[PBEsol] Ir1 Pd8 (001) [I4/mmm], 5.8 Å thick film: vacuum work function = 5.25 eV
[WC] ordered AlP0.25As0.75 (11-20) [P3m1], 4.0 Å thick film: ionization potential = 5.79 eV
[HSE06] Ba3 Nb2 O9 Ti1 [P-3m1], neutral barium vacancy defect (Vac_Ba) (site 1 of 2), 30-atom host supercell, chemical potentials taken from the elemental phases (remark: doubtful: it includes the strain energy of another functional's geometry): formation enthalpy = 3.02 eV
[r2SCAN+rVV10] chalcopyrite AgGaS2 [I-42d], lead incorporated on the gallium sublattice (Pb_Ga), 1 in every 16 substituted: net μ_spin per cell = 0.988 μ_B, largest atomic spin magnetic moment = 0.137 μ_B
[PBEsol] Nb2 Ta9 [C2/m] (remark: without LO-TO splitting): highest optical phonon frequency at Γ = 182 1/cm
[PBEsol] Fe5 Mn1 Ni6 [Cm]: density of states within about 0.4 eV of the Fermi energy = 1.164 states/eV per atom, spin polarization near EF = -20.08 %, largest atomic spin magnetic moment = 2.718 μ_B, alloy formation enthalpy from the P2/m parent compounds NiFe and NiMn = 20.18 meV per atom
[r2SCAN] Al3 Co1 Ir1 Ni1 Zr3 [P3], neutral antisite iridium on the aluminum sublattice (Ir_Al), 27-atom simulation cell: density of states within about 0.4 eV of the Fermi energy = 0.605 states/eV per atom
[r2SCAN+SOC] Ba1 Ga2 Mg5 [Immm]: volume = 25.0 Å³/atom
[HSE06] Co3 Ge2 Si2 [Cm]: formation enthalpy = 0.04 eV per atom
[PET-MAD-S 1.6 (machine-learned potential)] Ag1 Au1 Sb2 Sn2 [Pca21]: bulk modulus K = 68 GPa
[PBEsol] delafossite AgInO2 [R-3m] (remark: doubtful: the gap is so narrow that the bands may be inverted): harmonic mean of the directional hole effective masses = 0.751 m₀
[PBEsol] Si4GeSn3 [Pmm2], neutral Si vacancy (site 3 of 3), 32-atom cell, from the pure elements: formation enthalpy = 1.46 eV
[LDA] Br2 Mn1 [P63mc], free-standing 2D crystal, 2L: total magnetic moment per atom = 1.67 μB/atom
[HISS] Al5 Ni4 Ru1 (100) [C2/m], 5.9 Å thick film (remark: doubtful: it includes the strain energy of another functional's geometry): surface formation energy = 2.08 J/m^2
[r2SCAN+SOC] Pb1 Se2 Zn1 [P4/mmm]: volume = 24.4 Å³/atom
[PBEsol] Al1 O2 S1 Y1 [P4mm], neutral sulfur vacancy defect (Vac_S), 40-atom host supercell, chemical potentials taken from the elemental phases: formation enthalpy = 4.55 eV
[PBEsol] Cr1 Fe5 Ni6 [C2/m] (remark: doubtful): bulk modulus K = 209 GPa
[DD-r2SCANH] Br4 Te1 [C2/c], neutral bromine vacancy defect (Vac_Br) (1-fold site), 30-atom simulation cell (remark: doubtful): computed largest gap near EF = 2.237 eV
[PBEsol] Ca1 N2 Si1 [Pna21], carbon incorporated on the nitrogen sublattice (C_N) (site 1 of 2), 1 in every 16 substituted: net μ_spin per cell = 1 μ_B, largest atomic spin magnetic moment = 0.367 μ_B
[PBEsol] Mg2 Sc1 Sn3 (100) [Cmmm], 4.5 Å thick film (remark: doubtful): density of states within about 0.2 eV of the Fermi energy = 0.796 states/eV per atom
[r2SCAN] Mg1 Pb2 Sn1 Te4 [P2/m], neutral magnesium vacancy defect (Vac_Mg), 32-atom host supercell, chemical potentials taken from the elemental phases (remark: doubtful): formation enthalpy = 2.12 eV
[HSE03] Co1 Pt2 W1 (100) [I4/mmm], 3.8 Å thick film: computed bandgap energy = 0.00 eV
[r2SCAN] MoPtPd [Imm2], (010) surface, 9.8 Å film: vacuum work function = 4.75 eV
[r2SCAN] Ru3 Ti5 (110) [P4/mmm], 6.5 Å thick film: nearest-neighbor distance averaged over all atoms = 2.563 angstrom, film thickness (nucleus to nucleus) = 4.345 angstrom, min. internuclear distance = 2.539 angstrom